Computed values

PdNi3Ag2Sn2 (space group Pm, #6) was studied in PBE, where its ΔHf equals -0.08 eV/atom.
Within MACE-MPA-0 (machine-learned potential), Hg5STe4 (space group R3m) is found to have a ΔHf of -0.16 eV/atom.
Within PBEsol, Au3AgCu4Sn4 (space group Amm2, #38) is found to have a ΔHf of -0.09 eV/atom.
Within PBEsol, PbHgSeTe (space group R3m, #160) is found to have a ΔHf of -0.18 eV/atom.